Computed values

cubic PbSc3O (Pm-3m) by SevenNet-l3i5 (machine-learned potential) -> longitudinal acoustic velocity (polycrystalline average) 4.933 km/s, isotropic aggregate VS 2.688 km/s, Debye temperature (elastic) 339.3 K
Sr2ReCdO6 (Fm-3m) by SevenNet-l3i5 (machine-learned potential) -> longitudinal acoustic velocity (polycrystalline average) 4.768 km/s, isotropic aggregate VS 1.628 km/s, Debye temperature (elastic) 226.6 K
orthorhombic hafnium germanate (Cmmm) by PBEsol -> longitudinal acoustic velocity (polycrystalline average) 6.922 km/s, isotropic aggregate VS 3.809 km/s, Debye temperature (elastic) 569.6 K
orthorhombic Ga2ZnGd9 (Cmmm) by PBEsol -> longitudinal acoustic velocity (polycrystalline average) 2.967 km/s, isotropic aggregate VS 1.705 km/s, Debye temperature (elastic) 188.6 K